Relaxed structures from a DFT study of the recoil ejection of AlCl from the surface of chlorinated α-Al2O3(0001), with 5.1 terminal Cl and 5.1 bridging OH per nm²

They can include metastable forms, forms that only their symmetry keeps from distorting, and reference structures, such as a clean host or a free molecule. Many lattices were held, and may come from another functional. Learned potentials proposed many of the starting structures, and made any amorphous part.

A slab (56 Al, 14 Cl, 14 H and 84 O atoms), relaxed in r2SCAN with the first 49 atoms held:
168
Lattice="12.5758 0 0 -6.2879 10.891 0 0 0 26" pbc="T T F"
Cl 7.958 1.451 2
Cl 3.473 2.996 2
Cl -1.035 4.543 2
Cl 7.07 6.114 2
Cl 2.557 7.667 2
Cl -1.926 9.218 2
Cl 6.163 10.778 2.001
H 1.761 1.189 3.833
H 9.84 2.751 3.829
H 5.354 4.301 3.833
H 0.86 5.86 3.831
H -3.632 7.416 3.831
H 4.453 8.972 3.831
H -0.038 10.528 3.832
Al 7.937 1.525 4.087
Al 3.446 3.079 4.087
Al -1.046 4.635 4.087
Al 7.04 6.192 4.087
Al 2.547 7.748 4.087
Al -1.944 9.303 4.087
Al 6.141 10.86 4.087
O 1.212 1.088 4.631
O 9.296 2.645 4.631
O 4.805 4.2 4.631
O 0.312 5.756 4.629
O -4.177 7.312 4.631
O 3.905 8.868 4.629
O -0.585 10.424 4.63
O 10.987 0.624 4.8
O 3.785 1.535 4.829
O 6.496 2.179 4.801
O -0.706 3.09 4.828
O 2.005 3.735 4.8
O 7.377 4.647 4.828
O -2.487 5.291 4.801
O 2.886 6.202 4.827
O 5.598 6.847 4.8
O -1.605 7.758 4.828
O 1.106 8.403 4.801
O 6.479 9.314 4.828
O -3.385 9.959 4.801
O 1.988 10.87 4.827
Al 5.338 1.126 5.641
Al 0.847 2.682 5.64
Al 8.931 4.238 5.641
Al 4.44 5.794 5.639
Al -0.051 7.349 5.64
Al -4.543 8.906 5.641
Al 3.542 10.462 5.64
Al 2.734 0.52 5.985
Al 10.819 2.076 5.984
Al 6.327 3.632 5.985
Al 1.836 5.188 5.984
Al -2.656 6.744 5.984
Al 5.428 8.299 5.984
Al 0.937 9.856 5.985
O 4.308 0.078 6.88
O 6.746 0.546 6.912
O 9.609 0.964 6.922
O -0.183 1.634 6.879
O 2.254 2.102 6.912
O 5.118 2.52 6.923
O 7.901 3.19 6.88
O 10.339 3.658 6.912
O 0.627 4.076 6.923
O 3.41 4.746 6.879
O 5.847 5.214 6.911
O 8.711 5.632 6.923
O -1.082 6.302 6.88
O 1.356 6.769 6.911
O 4.22 7.188 6.922
O 7.003 7.858 6.88
O -3.136 8.325 6.912
O -0.271 8.743 6.923
O 2.512 9.414 6.879
O 4.949 9.881 6.911
O -4.763 10.299 6.923
Al 12.562 0.004 7.737
Al 8.071 1.559 7.737
Al 3.58 3.115 7.738
Al -0.911 4.671 7.737
Al 7.173 6.227 7.738
Al 2.681 7.783 7.737
Al -1.81 9.338 7.738
Al 5.407 1.029 8.243
Al 0.915 2.585 8.243
Al 9 4.141 8.243
Al 4.509 5.697 8.243
Al 0.017 7.253 8.243
Al -4.474 8.809 8.243
Al 3.61 10.364 8.242
O 8.36 0.068 9.059
O 11.224 0.488 9.069
O 1.086 0.954 9.102
O 3.868 1.624 9.059
O 6.733 2.043 9.069
O 9.171 2.51 9.102
O -0.623 3.18 9.058
O 2.241 3.599 9.069
O 4.68 4.066 9.102
O 7.461 4.736 9.059
O -2.25 5.155 9.069
O 0.188 5.622 9.102
O 2.97 6.291 9.058
O 5.834 6.711 9.069
O 8.272 7.178 9.102
O -1.522 7.847 9.059
O 1.343 8.267 9.069
O 3.781 8.733 9.102
O 6.562 9.403 9.059
O -3.149 9.823 9.069
O -0.71 10.289 9.102
Al 2.66 0.512 10.002
Al 10.744 2.069 10.002
Al 6.253 3.624 10.002
Al 1.761 5.18 10.001
Al -2.73 6.736 10.002
Al 5.354 8.292 10.002
Al 0.863 9.847 10.002
Al 8.14 1.464 10.335
Al 3.649 3.02 10.335
Al -0.842 4.576 10.334
Al 7.241 6.132 10.335
Al 2.75 7.688 10.334
Al -1.741 9.244 10.335
Al -6.233 10.8 10.335
O 6.981 0.413 11.181
O 9.692 1.049 11.155
O 2.49 1.968 11.181
O 5.2 2.605 11.155
O -2.001 3.525 11.181
O 0.709 4.161 11.155
O 6.083 5.081 11.181
O 8.793 5.717 11.155
O 1.592 6.636 11.18
O 4.302 7.273 11.155
O -2.9 8.192 11.181
O -0.19 8.828 11.155
O 5.184 9.748 11.181
O -4.681 10.384 11.155
O -0.31 1.5 11.354
O 7.774 3.055 11.354
O 3.283 4.611 11.354
O -1.208 6.167 11.354
O 6.876 7.723 11.354
O 2.384 9.278 11.353
O -2.107 10.834 11.354
Al 5.539 1.062 11.899
Al 1.048 2.618 11.899
Al 9.132 4.174 11.899
Al 4.641 5.73 11.899
Al 0.15 7.286 11.899
Al -4.342 8.842 11.899
Al 3.742 10.397 11.899
H 11.719 1.392 12.156
H 7.228 2.948 12.156
H 2.737 4.503 12.157
H -1.754 6.059 12.157
H 6.331 7.614 12.157
H 1.84 9.169 12.157
H -2.652 10.726 12.157
Cl 5.517 1.135 13.984
Cl 1.036 2.696 13.984
Cl 9.117 4.251 13.984
Cl 4.623 5.807 13.984
Cl 0.139 7.367 13.984
Cl -4.358 8.92 13.984
Cl 3.719 10.47 13.984
